First-principles data

GaInSe₂ (P6₃mc), free-standing 2D crystal, 1 layer / LDA / calculated band gap 1.68 eV
AlN (F-43m), (110) surface, 4.7 Å film / HSE06 / calculated band gap 2.76 eV [experimental value: bulk AlN (zinc blende, F-43m): band gap = 5.34 eV (indirect)]